{"compound": "U2Mo3Si4", "space_group": "P21/c, #14", "method": "DFT (r2SCAN)", "electrons per atom (filled shells, Si 3p)": 2.5, "band centre from the Fermi level (filled shells, Si 3p) [eV]": -3.47}
{"compound": "Rb2Pb2(CO3)3", "space_group": "I213", "method": "DFT (r2SCAN)", "electrons per atom (filled shells, Rb 4p)": 6.0, "band centre from the valence band top (filled shells, Rb 4p) [eV]": -10.00, "electrons per atom (filled shells, Pb 6s)": 1.9, "band centre from the valence band top (filled shells, Pb 6s) [eV]": -5.47, "electrons per atom (filled shells, Pb 6p)": 0.9, "band centre from the valence band top (filled shells, Pb 6p) [eV]": -4.02}
{"compound": "C7H4AgNO5", "space_group": "P21/c", "method": "r2SCAN+rVV10", "electrons per atom (filled shells, Ag 4d)": 9.8, "band centre from the valence band top (filled shells, Ag 4d) [eV]": -2.28, "electrons per atom (filled shells, C 2p)": 2.5, "band centre from the valence band top (filled shells, C 2p) [eV]": -5.06, "electrons per atom (filled shells, O 2p)": 4.6, "band centre from the valence band top (filled shells, O 2p) [eV]": -4.13}
{"compound": "Pd9AgSb2", "space_group": "P4/mmm, #123", "method": "DFT (r2SCAN)", "electrons per atom (filled shells, Sb 5p)": 3.0, "band centre from the Fermi level (filled shells, Sb 5p) [eV]": -4.83}
{"compound": "C10H10ClNO3", "space_group": "P21, #4", "method": "r2SCAN+rVV10", "electrons per atom (filled shells, N 2p)": 3.4, "band centre from the valence band top (filled shells, N 2p) [eV]": -5.66, "electrons per atom (filled shells, Cl 3p)": 5.1, "band centre from the valence band top (filled shells, Cl 3p) [eV]": -3.35}
{"compound": "Cs2Zn3GeAs4", "space_group": "C222, #21", "method": "r2SCAN+rVV10", "electrons per atom (filled shells, Ge 4p)": 2.5, "electrons per atom (filled shells, As 4s)": 1.8, "band centre from the Fermi level (filled shells, As 4s) [eV]": -10.37, "electrons per atom (filled shells, As 4p)": 4.3, "band centre from the Fermi level (filled shells, As 4p) [eV]": -2.43}
{"compound": "KLiMoO4·H2O", "space_group": "Pbca, #61", "method": "DFT (r2SCAN)", "electrons per atom (filled shells, H 1s)": 0.4, "band centre from the valence band top (filled shells, H 1s) [eV]": -6.09}
{"compound": "CaMgTi2O6", "space_group": "C2/c, #15", "method": "DFT (r2SCAN)", "electrons per atom (filled shells, Ti 3d)": 2.0, "band centre from the valence band top (filled shells, Ti 3d) [eV]": -2.54, "electrons per atom (filled shells, O 2p)": 5.1, "band centre from the valence band top (filled shells, O 2p) [eV]": -1.73}
{"compound": "ScPdCuGa", "space_group": "F-43m", "method": "DFT (r2SCAN)", "electrons per atom (filled shells, Sc 3d)": 1.9, "band centre from the Fermi level (filled shells, Sc 3d) [eV]": -2.51, "electrons per atom (filled shells, Pd 4d)": 9.3, "band centre from the Fermi level (filled shells, Pd 4d) [eV]": -3.66, "electrons per atom (filled shells, Cu 3d)": 9.7, "band centre from the Fermi level (filled shells, Cu 3d) [eV]": -3.34}
{"compound": "BaBi2Sb", "space_group": "P4/mmm, #123", "method": "r2SCAN+rVV10", "electrons per atom (filled shells, Sb 5s)": 1.9, "band centre from the Fermi level (filled shells, Sb 5s) [eV]": -8.81, "electrons per atom (filled shells, Sb 5p)": 3.6, "band centre from the Fermi level (filled shells, Sb 5p) [eV]": -2.21}
{"compound": "MgPdAl", "space_group": "Imma, #74", "method": "DFT (r2SCAN)", "electrons per atom (filled shells, Pd 4d)": 9.4, "band centre from the Fermi level (filled shells, Pd 4d) [eV]": -3.68, "electrons per atom (filled shells, Al 3p)": 2.8, "band centre from the Fermi level (filled shells, Al 3p) [eV]": -3.34}
{"compound": "C6H8AgIN2", "space_group": "P-1", "method": "r2SCAN+rVV10", "electrons per atom (filled shells, Ag 4d)": 9.9, "band centre from the valence band top (filled shells, Ag 4d) [eV]": -2.76, "electrons per atom (filled shells, C 2p)": 2.8, "band centre from the valence band top (filled shells, C 2p) [eV]": -5.62, "electrons per atom (filled shells, N 2p)": 3.8, "band centre from the valence band top (filled shells, N 2p) [eV]": -4.95}
{"compound": "Ti6O11", "space_group": "P-1, #2", "method": "r2SCAN+U", "electrons per atom (filled shells, Ti 3d)": 2.0, "band centre from the valence band top (filled shells, Ti 3d) [eV]": -5.49, "electrons per atom (filled shells, O 2p)": 4.9, "band centre from the valence band top (filled shells, O 2p) [eV]": -5.35}
{"compound": "BiGaGeO5", "space_group": "C2/c, #15", "method": "DFT (r2SCAN)", "electrons per atom (filled shells, Bi 6s)": 1.8, "band centre from the valence band top (filled shells, Bi 6s) [eV]": -8.10, "electrons per atom (filled shells, Bi 6p)": 1.2, "band centre from the valence band top (filled shells, Bi 6p) [eV]": -3.59, "electrons per atom (filled shells, Ga 4s)": 0.5, "band centre from the valence band top (filled shells, Ga 4s) [eV]": -6.13}
{"compound": "AgSb2F12 (silver(II) hexafluoroantimonate)", "space_group": "P-1, #2", "method": "r2SCAN+rVV10", "electrons per atom (filled shells, F 2p)": 5.6, "band centre from the valence band top (filled shells, F 2p) [eV]": -2.46}
{"compound": "SrAg2TeSe4", "space_group": "Imma, #74", "method": "r2SCAN+rVV10", "electrons per atom (filled shells, Ag 4d)": 9.8, "band centre from the Fermi level (filled shells, Ag 4d) [eV]": -3.64, "electrons per atom (filled shells, Te 5s)": 2.0, "band centre from the Fermi level (filled shells, Te 5s) [eV]": -11.85, "electrons per atom (filled shells, Te 5p)": 3.3, "electrons per atom (filled shells, Se 4p)": 4.8}
{"compound": "La2CuAu3Ge4", "space_group": "P-4m2, #115", "method": "DFT (r2SCAN)", "electrons per atom (filled shells, Au 5d)": 9.5, "band centre from the Fermi level (filled shells, Au 5d) [eV]": -5.54, "electrons per atom (filled shells, Ge 4s)": 1.5, "band centre from the Fermi level (filled shells, Ge 4s) [eV]": -8.70, "electrons per atom (filled shells, Ge 4p)": 3.0, "band centre from the Fermi level (filled shells, Ge 4p) [eV]": -3.40}
{"compound": "KCaHF2", "space_group": "P4/mmm", "method": "DFT (r2SCAN)", "electrons per atom (filled shells, K 3p)": 6.0, "band centre from the valence band top (filled shells, K 3p) [eV]": -13.02, "electrons per atom (filled shells, H 1s)": 1.6, "band centre from the valence band top (filled shells, H 1s) [eV]": -0.69, "electrons per atom (filled shells, F 2p)": 5.8, "band centre from the valence band top (filled shells, F 2p) [eV]": -3.70}
{"compound": "Ba2Au3P", "space_group": "Pmm2, #25", "method": "DFT (r2SCAN)", "electrons per atom (filled shells, Ba 5p)": 6.0, "band centre from the Fermi level (filled shells, Ba 5p) [eV]": -13.84, "electrons per atom (filled shells, Au 5d)": 9.8, "band centre from the Fermi level (filled shells, Au 5d) [eV]": -4.62, "electrons per atom (filled shells, P 3p)": 4.4, "band centre from the Fermi level (filled shells, P 3p) [eV]": -2.93}
{"compound": "LiSrBO3", "space_group": "P21/c, #14", "method": "DFT (r2SCAN)", "electrons per atom (filled shells, B 2p)": 1.1, "band centre from the valence band top (filled shells, B 2p) [eV]": -4.07, "electrons per atom (filled shells, O 2p)": 5.1, "band centre from the valence band top (filled shells, O 2p) [eV]": -2.37}
{"compound": "Ti3Ru2Pt", "space_group": "P4/mmm", "method": "DFT (r2SCAN)", "electrons per atom (filled shells, Ti 3d)": 2.8, "band centre from the Fermi level (filled shells, Ti 3d) [eV]": -2.95, "electrons per atom (filled shells, Ru 4d)": 7.4, "band centre from the Fermi level (filled shells, Ru 4d) [eV]": -3.32, "electrons per atom (filled shells, Pt 5d)": 8.9, "band centre from the Fermi level (filled shells, Pt 5d) [eV]": -4.60}
{"compound": "Rb4FeSbCl12", "space_group": "P4/mmm", "method": "r2SCAN+U+rVV10", "electrons per atom (filled shells, Sb 5p)": 2.2, "electrons per atom (filled shells, Cl 3p)": 5.5, "band centre from the valence band top (filled shells, Cl 3p) [eV]": -2.09}
{"compound": "Ca2Pd3Ga4Si", "space_group": "P-4m2, #115", "method": "DFT (r2SCAN)", "electrons per atom (filled shells, Pd 4d)": 9.3, "band centre from the Fermi level (filled shells, Pd 4d) [eV]": -3.54, "electrons per atom (filled shells, Ga 4s)": 1.2, "band centre from the Fermi level (filled shells, Ga 4s) [eV]": -6.58, "electrons per atom (filled shells, Ga 4p)": 2.3, "band centre from the Fermi level (filled shells, Ga 4p) [eV]": -3.14}
{"compound": "CsRb2Te2", "space_group": "Cmcm, #63", "method": "r2SCAN+rVV10", "electrons per atom (filled shells, Cs 5p)": 6.0, "band centre from the Fermi level (filled shells, Cs 5p) [eV]": -10.28, "electrons per atom (filled shells, Rb 4p)": 6.0, "band centre from the Fermi level (filled shells, Rb 4p) [eV]": -12.65, "electrons per atom (filled shells, Te 5s)": 1.9, "band centre from the Fermi level (filled shells, Te 5s) [eV]": -10.69}
{"compound": "Cs2AgCdF6", "space_group": "I4/mmm, #139", "method": "DFT (r2SCAN)", "electrons per atom (filled shells, F 2p)": 5.8, "band centre from the valence band top (filled shells, F 2p) [eV]": -2.75}
{"compound": "BaU2O7 (barium diuranate)", "space_group": "I41/amd, #141", "method": "DFT (r2SCAN)", "electrons per atom (filled shells, O 2p)": 4.5, "band centre from the valence band top (filled shells, O 2p) [eV]": -2.21}
{"compound": "InHfF5", "space_group": "P21/c, #14", "method": "DFT (r2SCAN)", "electrons per atom (filled shells, In 5s)": 1.8, "band centre from the valence band top (filled shells, In 5s) [eV]": -1.18, "electrons per atom (filled shells, In 5p)": 0.5, "band centre from the valence band top (filled shells, In 5p) [eV]": -3.63, "electrons per atom (filled shells, Hf 5d)": 1.4, "band centre from the valence band top (filled shells, Hf 5d) [eV]": -5.71}
{"compound": "KLiZn2O3", "space_group": "P42/mnm, #136", "method": "DFT (r2SCAN)", "electrons per atom (filled shells, K 3p)": 6.0, "band centre from the valence band top (filled shells, K 3p) [eV]": -12.81, "electrons per atom (filled shells, Zn 3d)": 9.9, "band centre from the valence band top (filled shells, Zn 3d) [eV]": -4.66, "electrons per atom (filled shells, O 2p)": 5.4, "band centre from the valence band top (filled shells, O 2p) [eV]": -2.15}
{"compound": "RbK2AcI6", "space_group": "R3", "method": "r2SCAN+rVV10", "electrons per atom (filled shells, Rb 4p)": 6.0, "band centre from the valence band top (filled shells, Rb 4p) [eV]": -9.46, "electrons per atom (filled shells, K 3p)": 6.0, "band centre from the valence band top (filled shells, K 3p) [eV]": -12.31, "electrons per atom (filled shells, Ac 6d)": 1.7, "electrons per atom (filled shells, Ac 5f)": 0.5}
{"compound": "C14H9ClN2O2", "space_group": "P21, #4", "method": "r2SCAN+rVV10", "electrons per atom (filled shells, C 2p)": 2.7, "band centre from the valence band top (filled shells, C 2p) [eV]": -4.90, "electrons per atom (filled shells, H 1s)": 0.7, "band centre from the valence band top (filled shells, H 1s) [eV]": -5.87, "electrons per atom (filled shells, O 2p)": 4.4, "band centre from the valence band top (filled shells, O 2p) [eV]": -5.37}
{"compound": "CsCd2InCl6", "space_group": "Cmcm", "method": "r2SCAN+rVV10", "electrons per atom (filled shells, Cs 5p)": 6.0, "band centre from the valence band top (filled shells, Cs 5p) [eV]": -6.91, "electrons per atom (filled shells, Cd 4d)": 10, "band centre from the valence band top (filled shells, Cd 4d) [eV]": -7.80, "electrons per atom (filled shells, In 5s)": 1.9, "band centre from the valence band top (filled shells, In 5s) [eV]": -1.77}
{"compound": "Mn2Ni5Al", "space_group": "Fmmm, #69", "method": "DFT (r2SCAN)", "electrons per atom (filled shells, Mn 3d)": 5.6, "band centre from the Fermi level (filled shells, Mn 3d) [eV]": -3.02, "electrons per atom (filled shells, Ni 3d)": 8.9, "band centre from the Fermi level (filled shells, Ni 3d) [eV]": -1.93, "electrons per atom (filled shells, Al 3p)": 2.6, "band centre from the Fermi level (filled shells, Al 3p) [eV]": -4.07}